Calculated properties

We ran r²SCAN+rVV10 on the (101) surface of Ba3Lu2O6 in I4/mmm (8.4 Å film) and found that its surface energy is 0.91 J/m².

We ran r2SCAN meta-GGA on the Ca1 Cu2 In1(001) surface in Pmma (d_slab = 7.2 Å) and found that its surface energy is 0.69 J/m².

We ran r²SCAN+SOC on the Mg1 N2 Zr1(101) surface in I41/amd (d_slab = 8.0 Å) and found that its surface energy is 1.66 J/m².

We ran mBEEF on the Ni1 Si2 Sr1(11-20) surface in R3m (d_slab = 3.9 Å) (remark: doubtful: it includes the strain energy of another functional's geometry) and found that its surface energy is 0.94 J/m².

We ran HISS on the Ce1 Ni2 Si2(100) surface in I4/mmm (d_slab = 4.0 Å) (remark: doubtful: it includes the strain energy of another functional's geometry) and found that its surface energy is 1.97 J/m².

We ran DFT (PBEsol) on the Co1 Cu3 Ni3(11-20) surface in R3m (d_slab = 6.2 Å) and found that its surface energy is 2.40 J/m².

When the Hf2 Ta3(001) surface in C2/m (d_slab = 5.8 Å) is calculated with DFT (PBEsol), the surface energy is 2.36 J/m².

When the (100) surface of Ni6SiS2 in I4mm (6.9 Å film) is calculated with HISS (remark: doubtful: it includes the strain energy of another functional's geometry), the surface energy is 1.12 J/m².

We ran SG4 on the Ac1 K1 Se1 Te1(11-20) surface in R3m (d_slab = 4.6 Å) (remark: doubtful: it includes the strain energy of another functional's geometry) and found that its surface energy is 0.44 J/m².

We ran HSE06 hybrid DFT on the ordered In0.4Ga0.6P(100) surface in I-4m2 (d_slab = 5.9 Å) and found that its surface energy is 0.82 J/m².

When the Co2 Ni2 Pd3(11-20) surface in R3m (d_slab = 5.2 Å) is calculated with DFT (PBEsol), the surface energy is 2.10 J/m².

We ran DFT (PBEsol) on the Al1 Au5 Pd6(001) surface in Immm (d_slab = 6.2 Å) and found that its surface energy is 1.44 J/m².

When the pyrite-type magnesium dioxide(110) surface (d_slab = 3.4 Å) is calculated with HSE06 hybrid DFT, the surface energy is 1.39 J/m².

We ran HSE06 hybrid DFT on the (001) surface of ScIrGa2 in P21/m (4.8 Å film) (remark: doubtful: it includes the strain energy of another functional's geometry) and found that its surface energy is 1.45 J/m².

When the Au3 Pd4(010) surface in Immm (d_slab = 3.9 Å) is calculated with MACE-MPA-0 (machine-learned potential), the surface energy is 1.30 J/m².

We ran PBEsol+D3(BJ) on the Bi1 Ga3(10-10) surface in P63/mmc (d_slab = 17.1 Å) (remark: doubtful: it includes the strain energy of another functional's geometry) and found that its surface energy is 0.80 J/m².

We ran HSE06 hybrid DFT on the (110) surface of Fe2PtPdNi2 in P4/mmm (11.1 Å film) (remark: doubtful: it includes the strain energy of another functional's geometry) and found that its surface energy is 1.58 J/m².

We ran HSE06 hybrid DFT on the Ga1 Hf6 Sb2(10-10) surface in P-62m (d_slab = 19.4 Å) (remark: doubtful: it includes the strain energy of another functional's geometry) and found that its surface energy is 1.78 J/m².

We ran r2SCAN meta-GGA on the (100) surface of AlB2P2As in I-4m2 (6.9 Å film) and found that its surface energy is 1.20 J/m².

We ran DFT-LDA on the Mg2 Sc1 Y3(101) surface in P4/mmm (d_slab = 13.9 Å) (remark: doubtful: it includes the strain energy of another functional's geometry) and found that its surface energy is 1.12 J/m².

We ran MACE-MPA-0 (machine-learned potential) on the Cd1 K1 Sn1 Te4 Tl1(010) surface in I222 (d_slab = 12.6 Å) and found that its surface energy is 0.09 J/m².

When the At1 Ba2 N2(010) surface in C2/c (d_slab = 8.8 Å) is calculated with PET-MAD-S 1.6 (machine-learned potential), the surface energy is 0.45 J/m².

We ran r²SCAN+SOC on the Ba1 Sb2 Th1(11-20) surface in R-3m (d_slab = 9.2 Å) (remark: doubtful: it includes the strain energy of another functional's geometry) and found that its surface energy is 0.82 J/m².

When the Nb1 W8(100) surface in I4/mmm (d_slab = 4.8 Å) is calculated with r2SCAN meta-GGA, the surface energy is 4.52 J/m².

When the Co5 Mo1 Ti6(010) surface in Cmmm (d_slab = 18.8 Å) is calculated with EAM (force field), the surface energy is 1.62 J/m².

When the diindium selenide(0001) surface in P63/mmc (d_slab = 16.9 Å) is calculated with DFT-LDA (remark: doubtful: it includes the strain energy of another functional's geometry), the surface energy is 0.37 J/m².

When the Ir5 Rh4(100) surface in I4/mmm (d_slab = 4.0 Å) is calculated with HSE06 hybrid DFT (remark: doubtful: it includes the strain energy of another functional's geometry), the surface energy is 2.71 J/m².

We ran r2SCAN meta-GGA on the Ni1 Ru4(110) surface in Immm (d_slab = 8.6 Å) and found that its surface energy is 2.56 J/m².

We ran DFT (PBEsol) on the (101) surface of Zr5Ti4Ir4 in I4/m (11.9 Å film) and found that its surface energy is 2.06 J/m².

We ran r²SCAN+rVV10 on the Al2 Ni1 Pd3 Zr2(11-20) surface in P3m1 (d_slab = 4.2 Å) and found that its surface energy is 2.04 J/m².

When the Cu1 Ga1 La1 Ni1(11-20) surface in R3m (d_slab = 8.4 Å) is calculated with MS-B86bl (remark: doubtful: it includes the strain energy of another functional's geometry), the surface energy is 1.22 J/m².

We ran r2SCAN meta-GGA on the (001) surface of MgFeF4 in C2/c (7.1 Å film) and found that its surface energy is 0.63 J/m².